Calculated properties

## underdense amorphous InGaZnO4 of density 5.53 g/cm³, Ga atom (bonded to 4 O at 1.83 to 1.96 Å), quenched sample no. 8, free of defects
r2SCAN with semicore states results
remark: such values missed their lab check; a learned potential made the glass
C_Q (e²qQ/h) of ⁷¹Ga: 24.3 MHz